DFT results

Task: estimate the r²SCAN with HSE06 band edges result for the Lu–GaP(110) interface (remark: this method failed a lab check: a barrier's change between two contacts on one III–V crystal; this method failed a lab check: a barrier's change between two nitrides or other such compounds on Si or Ge).
Answer: E_c − E_F at the interface 1.06 eV and E_F − E_v at the interface 1.17 eV

Q: What does r²SCAN+rVV10 with HSE06 band edges give for fcc Au(100) on tetragonal InPS₄(100) (remark: this method failed a lab check: a barrier's change between two metals on one substrate)?
A: The E_c − E_F at the interface is 1.88 eV and the E_F − E_v at the interface is 1.59 eV.

Task: estimate the r²SCAN+rVV10 with HSE06 band edges result for orthorhombic Pd₃Te₂(010) on cubic CaO(100) (remark: this method failed a lab check: a barrier's change between two metals on one substrate).
Answer: E_c − E_F at the interface 3.02 eV and E_F − E_v at the interface 2.30 eV

Q: What does r²SCAN+rVV10 with HSE06 band edges give for cubic Ir(100) on tetragonal Ba₂ZnN₂(001), lattice match 2 (remark: this method failed a lab check: a barrier's change between two metals on one substrate)?
A: The E_c − E_F at the interface is 0.993 eV and the E_F − E_v at the interface is 0.191 eV.

Q: What does r²SCAN+rVV10 with HSE06 band edges give for cubic TiN(100) on orthorhombic SiS₂(110) (remark: this method failed a lab check: a barrier's change between two metals on one substrate)?
A: The E_c − E_F at the interface is 0.328 eV and the E_F − E_v at the interface is 3.55 eV.

Task: estimate the r²SCAN with hybrid band edges result for amorphous Hf0.7Sc0.3O1.35N0.34 on GaN (remark: a learned potential made the glass; this method failed a lab check: barrier for electrons).
Answer: conduction-edge offset (Hf₀.₇Sc₀.₃O₁.₃₅N₀.₃₄ relative to GaN) 1.23 eV

Task: estimate the r²SCAN+rVV10 with HSE06 band edges result for Ti(0001) in contact with Sr-terminated SrHfO₃(010).
Answer: E_c − E_F at the interface 1.15 eV

Q: What does r²SCAN+rVV10 with HSE06 band edges give for a Cu(110) contact to ML antimonene (remark: this method failed a lab check: a barrier's change between two contacts, against spectra)?
A: The E_c − E_F at the interface is 0.632 eV and the E_F − E_v at the interface is 0.838 eV.